| Formula | Symmetry | Case | Functional | Mean atomic volume [A^3/atom] |
|---|---|---|---|---|
| InGa3Te3S | P3m1 | at 1.5 GPa | MACE-MPA-0+D3(BJ) (machine-learned potential) | 28 |